DFT results

Task: estimate the SevenNet-l3i5 (machine-learned potential) result for Ga3NPAs (P3m1, trigonal).
Answer: ΔE_f -0.18 eV per atom